First-principles data

At the r2SCAN+rVV10 on rev-vdW-DF2 geometries level, an ordered monolayer of the phosphonic acid C6H2F5O3P (R-PO(OH)2 → RPO3H* + ½ H2, R = pentafluorophenyl) on bare Cu(111) substrate (3.04 molecules per nm², 1 per cell) (remark: not checked against measurements) shows a reaction energy per molecule (from the uncoated surface and the gas, negative if favourable) of -1.95 eV and a work function of the uncoated surface of 4.94 eV. According to PBEsol + Boltzmann transport with a constant mean free path, kingstonite (Rh3S4) (r2SCAN structure, axes c < a < b) (remark: not checked against measurements) has a transverse orbital magnetoresistance Δρ/ρ (averaged over three axes, with field times mean free path at 100 T nm) of 0.92 %, a transverse orbital magnetoresistance Δρ/ρ (averaged over three axes, with field times mean free path at 1000 T nm) of 31 %, a longitudinal orbital magnetoresistance Δρ/ρ (averaged over three axes, with field times mean free path at 100 T nm) of 0.51 % and a longitudinal orbital magnetoresistance Δρ/ρ (averaged over three axes, with field times mean free path at 1000 T nm) of 21 %.